Simulation summary

Compound  Symmetry  System  Theory  Remark  Mean change in bond length on relaxing from the ideal cut [%]  Largest distance between nuclei across the wire [Å]
Al3Ru2  I4/mmm  freestanding [110]-oriented nanowire, 0.77 nm in diameter,, 15 atoms per repeat, as Al9Ru6  DFT (r2SCAN)  -  -1.7  6.8
ZrSi2  Cmcm  free-standing 0.59 nm diameter [100] nanowire, 6 atoms per repeat, as Zr2Si4  DFT (r2SCAN)  magnetic here, unlike the bulk, perhaps spuriously  -5.4  3.9
AlCo  Pm-3m  freestanding [110]-oriented nanowire, 1.91 nm in diameter,, 102 atoms per repeat, as Al51Co51  DFT (PBEsol)  -  -0.5  18.5
AlCu3  Pmmn  freestanding [100]-oriented nanowire, 0.63 nm in diameter,, with the a axis shorter than b, 11 atoms per repeat, as Al3Cu8  DFT (r2SCAN)  -  -2.5  5.1